Computed values

Sr<sub>3</sub>Li<sub>4</sub>Si<sub>2</sub>N<sub>6</sub> [C2/m] / DFT-HSE06 / computed direct band gap: 3.33 eV
NaHS [R3m] / DFT-HSE06 / computed direct band gap: 4.38 eV